formula; space group; method; remark; result; expt.
NiH; P63/mmc; r²SCAN; -; formation energy 0.00 eV/atom; NiH (Fm-3m): formation enthalpy -4.4 kJ/mol
Mn2IrAu2; I4/mmm; r²SCAN; -; volume 15.5 Å³/atom; -
Ba3SrCuO5; Imm2; r²SCAN; -; calculated least direct gap 1.12 eV; -
BHF2; P3121; optB86b-vdW; -; "density 1.62 g/cm³; energy above competing phases 38 meV/atom"; -
KAuBr2; I4/mcm; r²SCAN+rVV10; -; "density 5.34 g/cm³; cohesive energy 2.94 eV/atom"; -
Co5Sc2O12; P-1; PBE; -; calculated band gap 0.00 eV; -
CuMn2(HAsO4)2(OH)2; P21/c; r²SCAN; -; "spin polarisation of a current along its best direction 0.0 %; largest altermagnetic splitting 0.00 eV; mean altermagnetic splitting 0.000 eV; lead of the best altermagnetic order over the best other -29.7 meV per magnetic atom"; -
RbZn4As3; P4/mmm; r²SCAN; -; formation energy -0.39 eV/atom; -
PbO·2H2O; Cmc21; r²SCAN+rVV10; -; "density 4.73 g/cm³; energy above competing phases 71 meV/atom; cohesive energy 3.67 eV/atom"; -
Mn3Ru3BAs2; P-6; r²SCAN; the magnetic order is undecided; "largest atomic moment 3.67 μB; magnetisation 1.21 T; size of the spin polarisation at Fermi level 40 %; lead of parallel spins over the best other order 3 meV per magnetic atom"; -
PrMg2PdSi; I4/mmm; r²SCAN; -; "density 5.22 g/cm³; states at Fermi level 0.302 per eV per atom"; -
Ba3Dy4O9; R32; PBE; -; "density 7.20 g/cm³; energy above competing phases 15 meV/atom"; -
Ba3Pt2AuAs3; P-62m; r²SCAN; -; volume 26.6 Å³/atom; -
WBI2Cl4; Pmm2; r²SCAN+D4; -; density 4.00 g/cm³; -
KAg5Nb2O8; P-4; r²SCAN; -; magnetic moment 0.00 μB/atom; -
MnFeGaO4; Imma; r²SCAN+U; -; volume 10.9 Å³/atom; -
Li2V3WO8; C2/m; r²SCAN+U; -; volume 10.7 Å³/atom; -
Pb2Fe3O6Cl; P-1; r²SCAN+U; the magnetic order is undecided; "largest atomic moment 3.96 μB; magnetisation 0.29 T; lead of parallel spins over the best other order -5.2 meV per magnetic atom"; -
sodium beryllate; Ibam; r²SCAN; -; formation energy -2.09 eV/atom; -
Ag2CrO4; Fd-3m; r²SCAN; -; magnetic moment 0.00 μB/atom; -
Ti3W5Cu6; P4/mmm; PBE; -; formation energy -0.03 eV/atom; -
Na2MgIn2S5; R3m; r²SCAN+rVV10; -; mass that the first step gives off as S 16.7 %; -
ScNbCo4; F-43m; PBEsol; -; volume 12.4 Å³/atom; -
Li2Mn3O(BO3)2; Cc; PBEsol+DMFT at 600 K; -; magnetic ions' share of the states at the poorer edge of the gap by DMFT, taken as 0 if there is no gap or a wide band sets it 0.0 %; -
La3Cr3O8; Pmmm; r²SCAN; -; magnetic moment 0.00 μB/atom; -
Li4Cr3MoO8; C2; HSE06; -; "largest atomic moment 2.44 μB; magnetisation 0.00 T"; -
Rb3TaMn2As4; Cm; r²SCAN+rVV10; -; "largest altermagnetic splitting 1.07 eV; mean altermagnetic splitting 0.384 eV; lead of the best altermagnetic order over the best other -0.1 meV per magnetic atom"; -
bcc selenium; -; PBE; -; "density 6.45 g/cm³; energy above competing phases 598 meV/atom; cohesive energy 2.03 eV/atom; states at Fermi level 0.77 per eV per atom"; "Se (P3121): cohesive energy 227.1 kJ/mol (atomisation enthalpy at 298 K); Se (hexagonal chains, P3121): density 4.81 g/cm³ (298 K)"
WIr; P4/mmm; PBE; -; "shear modulus 195 GPa; Young's modulus 491 GPa"; -
LiCr2N2; I4/mmm; r²SCAN; -; volume 10.1 Å³/atom; -
LiAg2DyCl6; R3; r²SCAN+rVV10; 4f levels left out; calculated least direct gap 3.74 eV; -
Cr2TiO6; P2_1; r²SCAN+rVV10; -; magnetic moment 0.44 μB/atom; -